Computed values

A sheet of BiSb3Se3Te3 [Cm] (2 layers) was studied in PBE+D3(BJ), where its ionization potential equals 4.78 eV.

The (110) surface of B3 aluminum antimonide (10.9 Å film) was studied in DFT-PBEsol, where its ionization potential equals 4.87 eV. In the lab, it shows an ionisation energy of 5.22 eV (single crystal, (110) face, 2e+17 carriers per cm³, 300 K, p-type, photoemission threshold).

A neutral germanium vacancy (V(Ge)) (site 4 of 11) in Ge11Si [P3m1] (36-atom cell, Ge-rich) was studied in PET-OMat-S (machine-learned potential), where its formation energy equals 2.37 eV.

Within DFT-PBEsol, strontium copper antimonide (SrCu2Sb2) [P4/nmm] is found to have a volume of 21.8 Å³/atom.

Within MACE-MPA-0 (machine-learned potential), KLiTaNbO6 [R3] is found to have a volume of 13.2 Å³/atom.

Within PBEsol+D3(BJ), an oxygen dopant on a nitrogen site (O(N)) in strontium nitride bromide [R-3m] (1 in 7) (remark: doubtful) is found to have a net spin moment of the cell of 0.000 μB and a largest spin moment on one atom of 0.000 μB.

A neutral N vacancy in Si2N2O [Cmc21] (40-atom cell) was studied in DFT-PBE, where its mean outward shift of the defect site's first shell of neighbours equals -0.090 Å and its largest shift of a host atom equals 0.289 Å.

Sb4Se2STe3 [P1] was studied in PBE+D3(BJ), where its mean distance from Se to its 3 nearest neighbours equals 2.820 Å.

An iron dopant on a ruthenium site (Fe(Ru)) in marcasite-type ruthenium diantimonide [Pnnm] (under -2.4% of biaxial strain in the (001) plane, 25% Fe) was studied in DFT-PBE, where its calculated gap between filled and empty levels equals 0.000 eV.

A (10-10) film of FeSe (about 10 Å thick, with S for the outermost Se) was studied in DFT (LDA), where its density of states within about 0.2 eV of the Fermi level equals 1.266 states/eV per atom, its spin polarisation near the Fermi level equals -41.51 % and its largest spin moment on one atom equals 2.390 μB.

GeSi2C2Sn [P3m1] was studied in DFT-PBEsol, where its density of states within about 0.4 eV of the Fermi level equals 0.140 states/eV per atom.

Within MACE-MPA-0 (machine-learned potential), the (110) surface of cubic rubidium selenide (23.0 Å film) is found to have a surface energy of 0.20 J/m2.